First-principles data

1. orthorhombic MgGa2SiN4(110) surface (Pmn21), against: InP: band alignment (HSE06, as a correction to r²SCAN+rVV10) (remark: about 0.6 eV more on a face of like energy) VBO for holes coming from InP (HSE06, most stable face) 0.41 eV, minimum band offset relative to InP (HSE06) 0.41 eV
2. monoclinic Li2NiO3(001) surface (C2/m): band alignment (HSE06, as a correction to r²SCAN+U+rVV10) (remark: about 2.6 eV more on a face of like energy) VBO for holes coming from InP (HSE06, most stable face) -1.04 eV
3. monoclinic Sr2GaSbO6(11-1) surface (C2/m): band alignment (HSE06, as a correction to r²SCAN+rVV10) (remark: from the mean of two faces 2.1 eV apart; about 2.1 eV more on a face of like energy) VBO for holes coming from InP (HSE06, most stable face) 0.40 eV
4. thortveitite-type Cd2As2O7(110) surface: band alignment (HSE06, as a correction to r²SCAN+rVV10) (remark: about 0.5 eV more on a face of like energy) VBO for holes coming from InP (HSE06, most stable face) 2.41 eV